Calculated properties

[HSE06 hybrid DFT] VMo2 in I4/mmm, no. 139, neutral carbon in an interstitial position, 27-atom cell, Mo-rich (remark: doubtful: it includes the strain energy of another functional's geometry): formation energy = -0.13 eV
[GGA-PBEsol] Sr2SnGe2 in P4/mbm, no. 127, neutral missing germanium atom, 30-atom cell, from the pure elements: formation energy = 0.82 eV
[HSE06 hybrid DFT] MgAgCl3 in R-3, no. 148, neutral missing silver atom, 40-atom cell, from the pure elements (remark: doubtful: it includes the strain energy of another functional's geometry): formation energy = 1.80 eV
[GGA-PBEsol] Ba2TiRuO6 in I4/mmm, neutral O interstitial, 30-atom cell, from the pure elements: formation energy = 2.21 eV
[HSE06 hybrid DFT] Ta5NbW6 in Immm, no. 71, neutral missing tantalum atom (site 1 of 3), 24-atom cell, from the pure elements (remark: doubtful: it includes the strain energy of another functional's geometry): formation energy = 5.55 eV
[HSE06 hybrid DFT] Zn2Al3 in P-3m1, neutral B interstitial, 35-atom cell, Al-rich (remark: doubtful: it includes the strain energy of another functional's geometry): formation energy = 0.62 eV
[rVV10] Hf2Sn2S3Se5 in P3m1, no. 156, neutral missing hafnium atom (next to 6 Se), 36-atom cell, from the pure elements (remark: doubtful: the cell isn't fully relaxed): formation energy = 6.72 eV
[r2SCAN meta-GGA] TaNi3 in P63/mmc, neutral Ta-on-Ni antisite, 24-atom cell, Ni-rich: formation energy = 3.19 eV
[r2SCAN meta-GGA] ZrFe2Si in Fm-3m, no. 225, neutral iron antisite on the silicon site, 32-atom cell, from the pure elements: formation energy = 2.43 eV
[r2SCAN meta-GGA] Hf4Cr2CN5 in P-3m1, no. 164, neutral missing hafnium atom (next to 3 C and 3 N), 48-atom cell, from the pure elements: formation energy = 4.12 eV
[r²SCAN+rVV10] Sc4CoPd2Zn in R-3m, neutral O interstitial, 32-atom cell, from the pure elements: formation energy = -3.90 eV
[SevenNet-l3i5 (machine-learned potential)] Ti4InGeC2 in P-6m2, no. 187, neutral missing titanium atom (site 1 of 2), 32-atom cell, from the pure elements: formation energy = 3.97 eV
[HSE06 hybrid DFT] Pb4F7I in Cmcm, no. 63, neutral missing fluorine atom (11-fold site), 24-atom cell, from the pure elements (remark: doubtful: it includes the strain energy of another functional's geometry): formation energy = 4.97 eV
[HSE06 hybrid DFT] Ge5Si2C in Cm, no. 8, neutral missing germanium atom (site 2 of 5), 32-atom cell, from the pure elements (remark: doubtful: it includes the strain energy of another functional's geometry): formation energy = 2.44 eV
[r2SCAN meta-GGA] SrSbAsO6 in P312, no. 149, neutral fluorine in an interstitial position, 27-atom cell, from the pure elements: formation energy = 0.03 eV
[PET-OMat-S (machine-learned potential)] LaPt2Zn4 in P42/mnm, no. 136, neutral platinum antisite on the zinc site, 28-atom cell, from the pure elements: formation energy = -0.42 eV